Within vdW-DF2, Ga2ScAlO6 in C2/m (same cell size and shape as Lu2ScAlO6) is found to have an electron effective mass of 0.28 m_e.
Within r2SCAN meta-GGA, Y2Si2O7 in P21/m is found to have an electron effective mass of 0.49 m_e.
Within DFT (PBEsol), LiCd2InSe4 in I-42m (-1.5% biaxial strain in the (001) plane) is found to have an electron effective mass of 0.13 m_e.
BaTa2Se2S4 in Cm was studied in r2SCAN meta-GGA, where its electron effective mass equals 1.07 m_e.
Within HSE06+D3(BJ), Sr3As2O4Te2 in R-3m is found to have an electron effective mass of 0.46 m_e.
Within DFT (PBEsol), Be2SnGePAs3 in P1 (at p = 1.5 GPa) is found to have an electron effective mass of 0.30 m_e.
Within HSE06 hybrid DFT, Ba5Se4Te in I4/m (remark: doubtful) is found to have an electron effective mass of 0.40 m_e.
Within r2SCAN meta-GGA, MgMn4SeTe4 in R3m is found to have an electron effective mass of 3.42 m_e.
K4Au2PBi in Amm2 was studied in r2SCAN meta-GGA, where its electron effective mass equals 0.38 m_e.
Nb2MoO8 in Cmm2 was studied in HSE06 hybrid DFT, where its electron effective mass equals 1.41 m_e.
Within r²SCAN+D3(BJ)-ATM, C4H6N4O3Se2 in P-1 (-0.8% biaxial strain in the (100) plane) is found to have an electron effective mass of 3.09 m_e.
Within vdW-DF, CaS2O5 in C2/c is found to have an electron effective mass of 3.78 m_e.
Within DFT (PBEsol), BaLuAgS3 in Cmcm (+1% biaxial strain in the (001) plane, other dimensions held) is found to have an electron effective mass of 0.64 m_e.
Within DFT (PBEsol), silver aluminium telluride in I-42d (ε_biax = +3% in the (100) plane) is found to have an electron effective mass of 0.10 m_e.
Within optB86b-vdW, Cs2ScI5 in P4/mmm (+1.5% uniaxial strain along [001], other dimensions held) (remark: doubtful) is found to have an electron effective mass of 3.20 m_e.
stannous oxide in Pmn21 was studied in HSE06+D3(BJ), where its electron effective mass equals 0.30 m_e.